Compound  Space group  System  Functional  Electronic DOS in a window of about ±0.2 eV centered on the Fermi energy [states/eV per atom]
CoRuSi2  P4/mmm  (110) face, film thickness 8.1 Å  RPBE  0.392